| Formula | Symmetry | Case | Theory | Remark | Result |
|---|---|---|---|---|---|
| rutile (O2Ti) | - | aluminum incorporated on the titanium sublattice (Al_Ti), charge +1, spin 1, about Cs symmetry, nucleus: O with 2 Ti at 1.90 to 2.01 Å and 1 Al at 1.91 Å, 2.68 Å from the atom with the most spin | DD-PBE0 on HSE06 geometries | - | isotropic ¹⁷O hyperfine coupling a -5.71 MHz; axial ¹⁷O hyperfine coupling b (A∥ = a + 2b) 2.53 MHz; net spin on the atom (in its Voronoi cell) 0.056 electrons |
| reaction Mo(CO)6* → Mo(CO)5* + CO* on Si-terminated tetragonal MoSi2(112) precovered with 15.7 Si per nm² | - | lateral cell area: 1.65 nm² | optB88-vdW//rev-vdW-DF2 | the same calculation in rev-vdW-DF2 missed its lab check on clean surfaces' barriers; the surface itself rearranges; the layer rearranges into a lower form than its reference; the barrier may be far too high, as the path may not begin at the reactant's lowest pose; the search may have missed a lower arrangement of the layer; the layer is metastable; the barrier may be far too high, as the top wasn't joined to the reactant; no saddle, as the path falls straight to the products | energy of the proposed path's top above the adsorbed reactant 0.60 eV; energy of the proposed path's top above the separately adsorbed products 1.01 eV |
| AlHF* → AlF* + H* on Ir(111) | - | - | harmonic transition-state theory on r²SCAN+rVV10//rev-vdW-DF2 | the same calculation in rev-vdW-DF2 missed its lab check on barriers; no saddle was found on the path | log10 of the backward rate constant in s⁻¹ (300 °C, per site at unit coverages) 12.8 |
| α-Al2O3 | R-3c | interstitial N | DD-RSH-CAM | a lower state may be missing; the guest may have taken a host atom's site; a further charge may be stable; this method missed its lab check | lowest stable charge -3 e |
| amorphous MoO3 with 4.1 OH per nm² (a model of molybdenum's native oxide) | - | reaction SiMe2(NMe2)2 → SiMe2(NMe2)* + NMe2* (SiMe2(NMe2)2 = bis(dimethylamino)dimethylsilane), 1.46 nm² cell | r²SCAN+rVV10 | a structure isn't fully relaxed; one patch of a glass that a learned potential made | Si-O distance at the transition state (a bond that the reaction forms) 1.87 Å; N-Mo distance at the transition state (a bond that the reaction forms) 2.18 Å; Si-N distance at the transition state (a bond that the reaction breaks) 2.15 Å; lower bound on the transition state's imaginary frequency 60 cm-1 |
| Si(001) with an overlayer of SiO2 (model 3) | - | Si atom (bonded to 1 H at 1.49 Å and 3 Si at 2.31 to 2.36 Å; 0.9 Å into the Si from the interface) in a stack | HSE06 ΔSCF | atoms' shifts narrowly missed their lab check; one small model of the interface; the frozen core made Si's shifts 12% too large in test molecules | core-level Si 2p binding-energy shift (relative to the mean line inside the Si) 0.00 eV |
| a-In-Ga-O (cation ratio In:Ga = 3:1) | - | O atom (bonded to 4 In at 2.14 to 2.35 Å), undefected host, quenched structure no. 1 | DFT-r2SCAN | such values missed their lab check; a learned potential made the glass | quadrupole coupling C_Q of ¹⁷O -2.02 MHz; field-gradient asymmetry η 0.69 |
| reaction [VOF3(HF)(H2O)](aq) ⇌ [VOF4(H2O)]⁻(aq) + H⁺(aq) | - | - | r²SCAN-D4/SMD//B3LYP-D4 with no outer waters and a literature proton hydration energy | the same calculation in ωB97M-V/SMD missed its lab check; the method's mean absolute error on like measurements is 4.0 log units | pKa at 25 °C -10.4 |
| initially bare AlN(10-10), after replacing 4.3 N per nm² by 3 Cl each | - | 0.93 nm² cell | HSE06//r²SCAN+rVV10 | a rebuilt layer, which a real surface needn't reach | shift of the vacuum level from the unmodified surface (against the potential deep in the slab) 2.13 eV |
| a single Co adatom on Cu(111) under 3% of biaxial tension | - | - | r²SCAN+rVV10 | this method missed its lab check on metal adatoms | adsorption energy from the free atom (negative if bound) -3.111 eV |
| F on the O site of o-Hf0.5Zr0.5O2 sandwiched between TiN(111) electrodes having 5.6 more O per nm² | - | o-Hf0.5Zr0.5O2, interface 1, distance to outer electrode plane 3.8 Å, first shell 2 Hf + 1 Zr, 6.3×10¹³/cm² | DFT-HSE06 | one site in one model; run without spin; only its sign was checked against measurements | shift of the electron barrier (positive if the effective work function rises) -0.14 eV |
| Bi adatom on free-standing N-doped monovacancy graphene, with the 3 atoms around the C vacancy replaced by N | - | - | rev-vdW-DF2 on r²SCAN+rVV10 geometries | not checked against measurements; assumes that the spin changes freely | barrier to pass through the sheet from where it lands 5.40 eV |